zircon-type LuPO4 (I41/amd) by DFT (r2SCAN) → electronic permittivity 3.17, lowest optical vibration at Γ 119 cm⁻¹, highest vibration at Γ, with the longitudinal shift 1195 cm⁻¹
NaInTe2 (I-42d), temperature: 300, bands: hse06, carriers: electrons, doping: 19 by perturbation theory (r²SCAN) → electronic permittivity, as AMSET was given it 5.7